First-principles data

a Ge dangling bond (backed by two Si and one Ge) near the interface of SiO2 on relaxed Si0.75Ge0.25(001), 1.4 Å into the Si0.75Ge0.25 from interface 1 by r²SCAN (remark: one site in one model; one charge is only metastable; the same calculation in HSE06 failed its lab check on Si and SiC) => (+1/0) charge transition level above the VBM of Si0.75Ge0.25 -0.11 eV
interstitial hydrogen close to the interface of a HfO2/SiO2 bilayer on (001)-oriented Si0.75Ge0.25 biaxially strained to the Si lattice constant, 0.6 Å into the amorphous SiO2 from interface 4, the lower (001) face of Si0.75Ge0.25 against SiO2, bonded to 2 Si at charge +1, bonded to 1 Si at charge -1 by HISS (remark: one site in one model; a lower state of another sort isn't counted; its depth differs with its charge; the same calculation in HSE06 missed its lab check) => (+1/0) charge transition level above the VBM of Si0.75Ge0.25 0.29 eV, (0/-1) charge transition level above the VBM of Si0.75Ge0.25 1.02 eV
V_Si near the interface of a pseudomorphic Si0.75Ge0.25 epilayer on Si(001), 4.8 Å from interface 1 on the Si0.75Ge0.25 side, site with 4 Si neighbors by r²SCAN (remark: one site in one model; a nearby site is lower; a lower state of another sort isn't counted; includes a wider rearrangement of the stack; the same calculation in HSE06 missed its lab check) => (0/-1) charge transition level above the VBM of Si0.75Ge0.25 0.31 eV, (-1/-2) charge transition level above the VBM of Si0.75Ge0.25 0.54 eV